Calculated properties

crystal & space group & system & theory & remark & result \\
\hline
added Al atom in a-Ta$_{4}$N & - & relaxed from the largest voids, mean over sites & r²SCAN & a learned potential made the glass & magnetic moment of Al at rest (not at a saddle point) 0.0 μ_B; first-neighbour distance of the Al atom at its local energy minimum 2.38 Å \\
Zr & P63/mmc & Al migration by the vacancy mechanism, on Zr's site, paired with a vacancy of Zr & r²SCAN & - & μ(Al) at the transition state 0.0 μ_B; transition-state relaxation volume -14.7 Å³; shortest Al-Zr interatomic distance at the saddle point 2.83 Å \\